DFT results

HSE06 (partly with r2SCAN force constants) + T-matrix and Boltzmann transport predicts that Nb on Ge's site in diamond-cubic Ge (Fd-3m) (charge +1, Nb relaxed off the site, like an interstitial beside a vacancy, no free-carrier scattering, 1e20 defects/cm³) (remark: the same calculation in r2SCAN missed its lab check on dopants that give free carriers; rough, as its electronic state depends on the k-points; the force constants are rough) has an average phonon-defect scattering rate at 0.5 THz due to force-constant changes only of 0.068 ns⁻¹, an average phonon-defect scattering rate at 1 THz due to force-constant changes only of 1.2 ns⁻¹, an average phonon-defect scattering rate at 1.5 THz due to force-constant changes only of 11 ns⁻¹, an average phonon-defect scattering rate at 2 THz due to force-constant changes only of 78 ns⁻¹, an average phonon-defect scattering rate at 3 THz due to force-constant changes only of 140 ns⁻¹ and an average phonon-defect scattering rate at 4 THz due to force-constant changes only of 180 ns⁻¹.

HSE06 (partly with r2SCAN force constants) + T-matrix and Boltzmann transport gives an interstitial Pt atom in 4H-silicon carbide (4H phase, neutral defects at a density of 1×10^20 cm^-3) (remark: the same calculation in r2SCAN missed its lab check; from a small supercell, whose images affect the defect strongly) an average phonon-defect scattering rate at 2 THz due to force-constant changes only of 1.0 ns⁻¹, an average phonon-defect scattering rate at 3 THz due to force-constant changes only of 8.0 ns⁻¹, an average phonon-defect scattering rate at 4 THz due to force-constant changes only of 57 ns⁻¹, an average phonon-defect scattering rate at 6 THz due to force-constant changes only of 180 ns⁻¹, an average phonon-defect scattering rate at 8 THz due to force-constant changes only of 160 ns⁻¹ and an average phonon-defect scattering rate at 12 THz due to force-constant changes only of 140 ns⁻¹.

PBEsol (partly with r2SCAN force constants) + T-matrix and Boltzmann transport gives a S-on-O substitution in beta-gallium oxide (3-coordinated O site (2 octahedral Ga neighbours), q = +2, off-center S, phonon–free-carrier scattering excluded, N_defect = 1×10²⁰ cm⁻³) (remark: the same calculation in r2SCAN missed its lab check on dopants that give free carriers; the defect's scattering is probably a little low; the longest shear waves are probably too slow) an average phonon-defect scattering rate at 1 THz due to force-constant changes only of 0.95 ns⁻¹.

r2SCAN + T-matrix and Boltzmann transport gives an interstitial Na atom in wurtzite gallium nitride (#186) (charge state +1, free-carrier scattering neglected, defect concentration 1 × 10²⁰ cm⁻³) (remark: this method missed its lab check on dopants that give free carriers; the defect's scattering is probably a little low) an average phonon-defect scattering rate at 1 THz due to force-constant changes only of 0.031 ns⁻¹, an average phonon-defect scattering rate at 1.5 THz due to force-constant changes only of 0.16 ns⁻¹, an average phonon-defect scattering rate at 2 THz due to force-constant changes only of 0.53 ns⁻¹, an average phonon-defect scattering rate at 3 THz due to force-constant changes only of 3.4 ns⁻¹, an average phonon-defect scattering rate at 4 THz due to force-constant changes only of 43 ns⁻¹ and an average phonon-defect scattering rate at 6 THz due to force-constant changes only of 84 ns⁻¹.

PBEsol (partly with r2SCAN force constants) + T-matrix and Boltzmann transport gives an Ir-on-Si substitution in zinc-blende GeSi (ordered host, 1×10²⁰ defects per cm³ in charge state +1, excluding free-carrier scattering) (remark: the same calculation in r2SCAN missed its lab check on dopants that give free carriers; from a small supercell, whose images affect the defect strongly; the real, disordered material conducts heat much less well) an average phonon-defect scattering rate at 0.5 THz due to force-constant changes only of 0.016 ns⁻¹, an average phonon-defect scattering rate at 1 THz due to force-constant changes only of 0.25 ns⁻¹, an average phonon-defect scattering rate at 1.5 THz due to force-constant changes only of 1.3 ns⁻¹, an average phonon-defect scattering rate at 2 THz due to force-constant changes only of 5.9 ns⁻¹, an average phonon-defect scattering rate at 3 THz due to force-constant changes only of 49 ns⁻¹ and an average phonon-defect scattering rate at 4 THz due to force-constant changes only of 57 ns⁻¹.

PBEsol (partly with r2SCAN force constants) + T-matrix and Boltzmann transport predicts that a Si-on-In substitution in rhombohedral indium gallium zinc oxide (ZnInGaO4) (#160) (ordered host, 1×10²⁰ defects per cm³ in charge state +1, excluding free-carrier scattering) (remark: the same calculation in r2SCAN missed its lab check on dopants that give free carriers; the defect's scattering is probably a little low; the real, disordered material conducts heat much less well) has an average phonon-defect scattering rate at 0.5 THz due to force-constant changes only of 0.0066 ns⁻¹.

PBEsol (partly with r2SCAN force constants) + T-matrix and Boltzmann transport gives a Pd-on-Zn substitution in B4 zinc oxide (defect charge +1, spin moment 3 μ_B, concentration 1·10²⁰ cm⁻³, neglecting scattering by free electrons and holes) (remark: the same calculation in r2SCAN missed its lab check on dopants that give free carriers; the defect's scattering is probably a little low; leaves out scattering by the defect's spin or reorientation) an average phonon-defect scattering rate at 1.5 THz due to force-constant changes only of 4.3 ns⁻¹, an average phonon-defect scattering rate at 2 THz due to force-constant changes only of 52 ns⁻¹, an average phonon-defect scattering rate at 3 THz due to force-constant changes only of 40 ns⁻¹ and an average phonon-defect scattering rate at 4 THz due to force-constant changes only of 36 ns⁻¹.

r2SCAN + T-matrix and Boltzmann transport predicts that an interstitial H atom in tetragonal germanium dioxide (charge state +1, free-carrier scattering neglected, defect concentration 1 × 10²⁰ cm⁻³) (remark: this method missed its lab check on dopants that give free carriers; the defect's scattering is probably a little low) has an average phonon-defect scattering rate at 1.5 THz due to force-constant changes only of 0.12 ns⁻¹, an average phonon-defect scattering rate at 2 THz due to force-constant changes only of 0.35 ns⁻¹, an average phonon-defect scattering rate at 3 THz due to force-constant changes only of 1.9 ns⁻¹, an average phonon-defect scattering rate at 4 THz due to force-constant changes only of 8.6 ns⁻¹, an average phonon-defect scattering rate at 6 THz due to force-constant changes only of 29 ns⁻¹ and an average phonon-defect scattering rate at 8 THz due to force-constant changes only of 31 ns⁻¹.